Calculated properties

* amorphous ternary oxide containing indium and gallium in a mole ratio of 3 to 1, Ga atom (neighbours O at 1.83, 1.91, 1.93, 1.96 and 2.16 Å; nearest metal In at 3.13 Å; 2.69 Å from the defect) at interstitial H (charge +1; as a hydroxyl; nearest metals In at 2.6 Å, Ga at 2.6 Å, Ga at 2.7 Å, In at 2.9 Å and In at 2.9 Å): r2SCAN (remark: not checked against measurements; a learned potential made the glass; without the cell's charged background, about 0.2 eV higher per unit of positive charge; with the core hole its sign may differ) initial-state Ga 1s core-level binding energy shift relative to the Ga average in the defect-free film 0.11 eV, initial-state Ga 1s core-level binding energy shift relative to the same atom in the defect-free structure 0.46 eV
* amorphous In-Ga-Zn oxide (In:Ga:Zn = 1:4:1), Ga atom (bonded to 4 O; 1.93 Å from the defect) at an O vacancy (charge +2; the missing O was bonded to 1 In, 2 Ga and 1 Zn; nearest metals Ga at 1.9 Å, Zn at 2.2 Å, In at 2.3 Å, Ga at 2.4 Å and Ga at 3.5 Å): r2SCAN (remark: not checked against measurements; a learned potential made the glass; includes a lasting rearrangement of the glass; without the cell's charged background, about 0.2 eV higher per unit of positive charge; with the core hole its sign may differ) initial-state Ga 1s core-level binding energy shift relative to the Ga average in the defect-free film 0.10 eV, initial-state Ga 1s core-level binding energy shift relative to the same atom in the defect-free structure 0.11 eV
* amorphous In-Ga-Zn oxide (In:Ga:Zn = 3:2:1), Ga atom (bonded to 4 O; 2.88 Å from the defect) at interstitial H (charge -1; as a hydroxyl; nearest metals Ga at 2.3 Å, In at 2.3 Å, In at 2.6 Å, In at 2.9 Å and Ga at 2.9 Å): r2SCAN (remark: not checked against measurements; a learned potential made the glass; it may ionize in a larger cell; metals trap two of the electrons, and in HSE06 such forms are almost never as stable as charge +1; without the cell's charged background, about 0.2 eV higher per unit of positive charge; with the core hole its sign may differ) initial-state Ga 1s core-level binding energy shift relative to the Ga average in the defect-free film 0.01 eV, initial-state Ga 1s core-level binding energy shift relative to the same atom in the defect-free structure -0.02 eV
* amorphous ternary oxide containing gallium and zinc in a mole ratio of 5 to 1, Ga atom (bonded to 5 O; 3.97 Å from the defect) at an O vacancy (charge +2; the missing O was bonded to 3 Ga; nearest metals Ga at 1.9 Å, Ga at 2.6 Å, Ga at 2.8 Å, Ga at 3.0 Å and Ga at 3.0 Å): r2SCAN (remark: not checked against measurements; a learned potential made the glass; includes a lasting rearrangement of the glass; without the cell's charged background, about 0.2 eV higher per unit of positive charge; with the core hole its sign may differ) initial-state Ga 1s core-level binding energy shift relative to the Ga average in the defect-free film 0.02 eV, initial-state Ga 1s core-level binding energy shift relative to the same atom in the defect-free structure 0.10 eV
* amorphous ternary oxide containing gallium and zinc in a mole ratio of 2 to 1, Ga atom (bonded to 4 O; 3.54 Å from the defect) at an O vacancy with one H 3.4 Å away (charge +1; as H on metal; the missing O was bonded to 2 Ga and 1 Zn; the metals nearest to the vacant site are Ga at 1.7 Å, Ga at 2.0 Å, Zn at 2.1 Å, Ga at 3.3 Å and Zn at 3.4 Å): r2SCAN (remark: not checked against measurements; a learned potential made the glass; without the cell's charged background, about 0.2 eV higher per unit of positive charge; with the core hole its sign may differ) initial-state Ga 1s core-level binding energy shift relative to the Ga average in the defect-free film -0.13 eV, initial-state Ga 1s core-level binding energy shift relative to the same atom in the defect-free structure 0.04 eV
* amorphous ternary oxide containing gallium and zinc in a mole ratio of 1 to 1, Ga atom (bonded to 5 O; 2.64 Å from the defect) at an O vacancy holding one H (charge -1; as H on metal; the missing O was bonded to 2 Ga and 1 Zn; nearest metals Ga at 1.2 Å, Ga at 1.7 Å, Zn at 2.7 Å, Ga at 3.5 Å and Zn at 3.6 Å): r2SCAN (remark: not checked against measurements; a learned potential made the glass; metals trap two of the electrons; without the cell's charged background, about 0.2 eV higher per unit of positive charge; with the core hole its sign may differ) initial-state Ga 1s core-level binding energy shift relative to the Ga average in the defect-free film 0.08 eV, initial-state Ga 1s core-level binding energy shift relative to the same atom in the defect-free structure 0.07 eV
* a-InGaZnO (In:Ga:Zn = 1:2:1), Ga atom (bonded to 4 O; 2.55 Å from the defect) at interstitial H (charge -1; as H on metal; nearest metals In at 1.7 Å, Ga at 1.8 Å, Ga at 2.5 Å, Zn at 3.1 Å and Ga at 3.4 Å): r2SCAN (remark: not checked against measurements; a learned potential made the glass; usually not the lowest form at this charge; includes a lasting rearrangement of the glass; without the cell's charged background, about 0.2 eV higher per unit of positive charge; with the core hole its sign may differ) initial-state Ga 1s core-level binding energy shift relative to the Ga average in the defect-free film -0.12 eV, initial-state Ga 1s core-level binding energy shift relative to the same atom in the defect-free structure -0.31 eV